Simulation summary

- Ag2MoO5 (C2/c): DFT (r2SCAN) calculated least direct gap 0.21 eV